We ran DFT-PBEsol on Zn2AlPN4 [I-4] and found that its Θ_D (elastic) is 716.9 K. We ran DFT-PBEsol on Na2ZnHfSeS3 [Cm] and found that its Θ_D (elastic) is 136.6 K. When Pb2Ge7Si [Cm] is calculated with MACE-MPA-0 (machine-learned potential), the Θ_D (elastic) is 218.8 K. We ran DFT-PBEsol on CsLi2Sb [R-3m] and found that its Θ_D (elastic) is 193.8 K. We ran DFT-PBEsol on Zr2TiHfO8 [Imm2] and found that its Θ_D (elastic) is 579.0 K. When WNbSiGe [Pmm2] is calculated with DFT-PBEsol, the Θ_D (elastic) is 317.5 K. We ran MACE-MPA-0 (machine-learned potential) on Al2BNP2 [Cm] and found that its Θ_D (elastic) is 588.8 K. When In3AlPSb3 [Amm2] is calculated with PET-MAD-S 1.6 (machine-learned potential), the Θ_D (elastic) is 220.2 K. We ran DFT (LDA) on Sn2PbSi [I-42d] and found that its Θ_D (elastic) is 230.7 K. We ran DFT-PBEsol on GaBN2 [P-4m2] and found that its Θ_D (elastic) is 937.9 K. We ran DFT-HSE06 on Sr2Ag [Pnnm] and found that its Θ_D (elastic) is 135.6 K. We ran DFT-PBEsol on Be2CuGaS4 [I-42m] and found that its Θ_D (elastic) is 487.0 K. When CsAgS [P-6m2] is calculated with DFT-PBEsol, the Θ_D (elastic) is 205.2 K. When K2H2Te [C2/c] is calculated with DFT-PBEsol, the Θ_D (elastic) is 158.9 K. We ran DFT-PBEsol on KGeP [P3m1] and found that its Θ_D (elastic) is 307.4 K. When Rb4TlF5 [I4] is calculated with DFT-PBEsol, the Θ_D (elastic) is 198.3 K.